Crystal	Space group	System	Theory	Result
Zr₃CoNi₄Si₄	Pm, No. 6	in the unit cell of Ti₃CoNi₄Si₄	PBEsol	average nearest-neighbor distance ⟨d_NN⟩ 2.310 Å; average distance from the Zr site to its first coordination shell 2.809 Å
CuCo₂Ge₂	Pmma, No. 51	ε_biax = +1.6% in the (100) plane, all other strains zero	PBE	average nearest-neighbor distance ⟨d_NN⟩ 2.442 Å; shortest center-to-vertex distance in the Ge coordination polyhedron 2.412 Å; maximum first-shell bond length around germanium 2.687 Å
Al6P5As	P3m1	on the lattice of Ga6P5As	PBEsol	average nearest-neighbor distance ⟨d_NN⟩ 2.361 Å; average nearest-neighbor distance at the 4-coordinate Al site 2.371 Å
TiPt₃Al₈	C222, No. 21	in the unit cell of TiCu₃Al₈	PBEsol	average nearest-neighbor distance ⟨d_NN⟩ 2.568 Å; average nearest-neighbor distance at the 10-coordinate Pt site 2.591 Å
LaScAlN₃	P3m1, No. 156	in the unit cell of YScAlN₃	r²SCAN	average nearest-neighbor distance ⟨d_NN⟩ 2.203 Å; average nearest-neighbor distance at the 6-coordinate La site 2.450 Å
w-indium nitride	-	+1.5% shear, axes [11-20] and [0001]	PBEsol	average nearest-neighbor distance ⟨d_NN⟩ 2.155 Å; shortest center-to-vertex distance in the In coordination polyhedron 2.155 Å; maximum first-shell bond length around indium 2.165 Å
NaCl-type sodium hydride	-	ε_biax = +1% in the (001) plane, all other strains zero	PBEsol	average nearest-neighbor distance ⟨d_NN⟩ 2.397 Å; shortest center-to-vertex distance in the H coordination polyhedron 2.397 Å; maximum first-shell bond length around hydrogen 2.421 Å
PbSi₂N₄	Cc, No. 9	in the unit cell of GeSi₂N₄	PBE	average nearest-neighbor distance ⟨d_NN⟩ 1.741 Å; average nearest-neighbor distance at the 4-coordinate Pb site 2.042 Å
ordered Mo₀.₂₅W₀.₇₅S₀.₅Se₁.₅	-	2D sheet, biaxial in-plane strain ε = -1.5%	PBE	average nearest-neighbor distance ⟨d_NN⟩ 2.472 Å; thickness d from the bottommost to the topmost atom 3.444 Å; shortest center-to-vertex distance in the Se coordination polyhedron 2.531 Å; maximum first-shell bond length around selenium 2.549 Å
BaTe (barium telluride)	Fm-3m, No. 225	in the unit cell of SrTe	PBE	average nearest-neighbor distance ⟨d_NN⟩ 3.362 Å; average nearest-neighbor distance at the 6-coordinate Ba site 3.362 Å
Rb₂PtC₂	P-3m1, No. 164	in the unit cell of K₂PtC₂	PBE	average nearest-neighbor distance ⟨d_NN⟩ 2.124 Å; average nearest-neighbor distance at the 3-coordinate Rb site 3.052 Å
K2Sb2Al2O7	P-3m1	+3.6% shear strain between [1-100] and [0001]	PBEsol	average nearest-neighbor distance ⟨d_NN⟩ 1.952 Å; shortest center-to-vertex distance in the K coordination polyhedron 2.826 Å; maximum first-shell bond length around potassium 3.015 Å
PbZnSnSe₄	I-4, No. 82	+2% [001] uniaxial strain, lateral dimensions fixed	r²SCAN	average nearest-neighbor distance ⟨d_NN⟩ 2.571 Å; shortest center-to-vertex distance in the Zn coordination polyhedron 2.493 Å; maximum first-shell bond length around zinc 2.493 Å
BaSrTiRuO6	P4mm	-2.25% biaxial strain in the (110) plane, other dimensions held	PBE	average nearest-neighbor distance ⟨d_NN⟩ 2.103 Å; shortest center-to-vertex distance in the O coordination polyhedron 1.890 Å; maximum first-shell bond length around oxygen 2.021 Å
ordered Sc₀.₂₅In₀.₅Al₀.₂₅N	P3m1, No. 156	in the unit cell of ScIn₂GaN₄	PBEsol	average nearest-neighbor distance ⟨d_NN⟩ 2.047 Å; average nearest-neighbor distance at the 4-coordinate Al site 2.012 Å
ZrW₃C₄	R-3m, No. 166	in the unit cell of ZrNb₃C₄	PBEsol	average nearest-neighbor distance ⟨d_NN⟩ 2.225 Å; average nearest-neighbor distance at the 6-coordinate W site 2.220 Å
CuSbS₂ (copper antimony disulfide)	R3m, No. 160	in the unit cell of CuSbSe₂	PBE	average nearest-neighbor distance ⟨d_NN⟩ 2.521 Å; average distance from the S site to its first coordination shell 2.470 Å
Re2SSe3	-	sheet	PBE	average nearest-neighbor distance ⟨d_NN⟩ 2.459 Å; thickness d from the bottommost to the topmost atom 3.554 Å; a 3.132 Å; length of lattice vector b 5.901 Å; average nearest-neighbor distance at the 6-coordinate Re site 2.520 Å
Nb₃Te₄	P6₃/m, No. 176	-3% [1-100] uniaxial strain, lateral dimensions fixed	r²SCAN	average nearest-neighbor distance ⟨d_NN⟩ 2.790 Å; shortest center-to-vertex distance in the Nb coordination polyhedron 2.773 Å; maximum first-shell bond length around niobium 3.032 Å
Cs2LiInBr6	P4/mmm	on the lattice of Cs2LiInI6	PBEsol	average nearest-neighbor distance ⟨d_NN⟩ 2.994 Å; average nearest-neighbor distance at the 2-coordinate Br site 2.948 Å
RbScH₄	I-4m2, No. 119	in the unit cell of RbAlH₄	PBEsol	average nearest-neighbor distance ⟨d_NN⟩ 2.031 Å; average nearest-neighbor distance at the 4-coordinate Sc site 1.879 Å
ordered Sr₀.₅Ca₀.₅TaO₃	I-42m, No. 121	in the unit cell of SrCaRu₂O₆	PBEsol	average nearest-neighbor distance ⟨d_NN⟩ 2.067 Å; average nearest-neighbor distance at the 6-coordinate Ta site 1.972 Å
anatase-type zirconium dioxide	-	ε_biax = -3% in the (110) plane, all other strains zero	PBEsol	average nearest-neighbor distance ⟨d_NN⟩ 2.027 Å; shortest center-to-vertex distance in the O coordination polyhedron 2.027 Å; maximum first-shell bond length around oxygen 2.111 Å
RuNiAl₃	I4mm, No. 107	ε_biax = +2% in the (110) plane, all other strains zero	PBE	average nearest-neighbor distance ⟨d_NN⟩ 2.540 Å; shortest center-to-vertex distance in the Ru coordination polyhedron 2.534 Å; maximum first-shell bond length around ruthenium 3.117 Å